DFT results

formula & symmetry & system & theory & remark & result \\
\hline
InAl₃As₄ & P-43m & substitutional Bi on the Al site, atomically ordered alloy & r²SCAN with HSE06 band edges & - & zero-phonon energy for electron capture at a centre of charge +1 1.23 eV; relaxation energy E_rel (electron capture, initial charge +1) 0.14 eV; average phonon energy ⟨ħω⟩ for electron trapping at a defect of charge +1 32 meV; HR factor S, lower limit (e⁻ capture, charge state +1) 4.5; classical barrier height E_b for radiationless electron capture at defect charge +1 2.06 eV; photoluminescence linewidth at 300 K for recombination of a conduction-band electron with the defect in charge state +1 0.22 eV \\
amorphous In-Ga-O with In:Ga = 3:1 & - & H atom (of a hydroxyl; nearest O at 0.977 and 1.97 Å; its O has In at 2.24 Å (which has 6 O), In at 2.40 Å (6 O), In at 2.47 Å (6 O)) at interstitial H (charge +1; as a hydroxyl; nearest metals In at 2.4 Å, In at 2.6 Å, In at 2.6 Å, In at 2.8 Å and In at 2.9 Å) & r2SCAN & such values missed their lab check, which had only other elements; a learned potential made the glass & ²H C_Q 0.259 MHz; asymmetry parameter η of the electric field gradient tensor 0.04 \\
niobium (Nb) & Im-3m & B trapped at a vacancy, B coordination: 11 Nb, incl. E_f(vacancy), B source: B₂H₆, H₂ released & PBEsol on rescaled r²SCAN geometries & not checked against measurements & solution energy E_sol excluding zero-point energy 1.46 eV; solution energy with zero-point vibrational energy (ZPVE) evaluated at the r2SCAN level 1.06 eV \\
Si(OEt)4 adsorbed on fluorinated rutile SnO2(110), with 4.7 terminal F and 4.7 bridging F per nm² & - & coverage 0.78 per nm², intact & r²SCAN+rVV10 & the gap nearly closes, so it's sensitive to the cell and method & Bader net charge on the adsorbed molecule or its fragments 0.20 e; change in vacuum level on adsorption -1.31 eV \\
amorphous mixed oxide of indium, gallium and zinc in the atomic proportions 1:3:6 & - & H atom (of a hydroxyl; nearest O at 0.987 and 1.75 Å; its O has Ga at 2.00 Å (which has 5 O), Zn at 2.10 Å (4 O), Zn at 2.15 Å (3 O)) at interstitial H (charge -1; as a hydroxyl; nearest metals Zn at 2.6 Å, Zn at 2.6 Å, Zn at 2.6 Å, Ga at 2.6 Å and Zn at 2.8 Å) & HSE06 on r²SCAN geometries & such values missed their lab check, which had only other elements; a learned potential made the glass; it may ionize in a larger cell; metals trap two of the electrons, and in HSE06 such forms are almost never as stable as charge +1; includes a lasting rearrangement of the glass & ²H C_Q 0.226 MHz; asymmetry parameter η of the electric field gradient tensor 0.03 \\
amorphous In-Ga oxide (In:Ga = 1:1) & - & O atom (bonded to 1 In and 2 Ga; 3.49 Å from the defect) at interstitial H (charge +1; as a hydroxyl; nearest metals Ga at 2.5 Å, In at 2.7 Å, In at 2.7 Å, Ga at 2.8 Å and In at 3.1 Å) & r2SCAN & not checked against measurements; a learned potential made the glass; without the cell's charged background, about 0.2 eV higher per unit of positive charge; with the core hole its sign may differ & initial-state O 1s core-level binding energy shift relative to the O average in the defect-free film 0.26 eV; initial-state O 1s core-level binding energy shift relative to the same atom in the defect-free structure 0.39 eV \\
amorphous mixed oxide of indium, gallium and zinc in the atomic proportions 3:2:1 & - & In atom (bonded to 5 O; to 6 O without the defect; 2.63 Å from the defect) at an O vacancy (charge +2; the missing O was bonded to 4 In; nearest metals In at 2.3 Å, In at 2.5 Å, In at 2.6 Å, In at 2.9 Å and In at 3.2 Å) & r2SCAN & not checked against measurements; a learned potential made the glass; without the cell's charged background, about 0.2 eV higher per unit of positive charge; with the core hole its sign may differ & initial-state In 1s core-level binding energy shift relative to the In average in the defect-free film -0.18 eV; initial-state In 1s core-level binding energy shift relative to the same atom in the defect-free structure 0.21 eV \\
copper substituted for ruthenium at the coincidence-site-lattice (CSL) interface of RuAl(110) and Ti(0001) & - & most favourable solute site, one atom per 1.26 nm² of interface, 10:18 surface-cell matching, twisted by 5.3°, Ti lattice strained -2.2% and -4.2% & r2SCAN & an idealized interface, with no sites tried inside the Ti & minimum Cu-Al distance from the solute 2.53 Å; minimum Cu-Ru distance from the solute 2.86 Å; Bader charge on the Cu solute atom -0.78 e; atomic volume of the Cu solute (Voronoi) 13.6 Å³ \\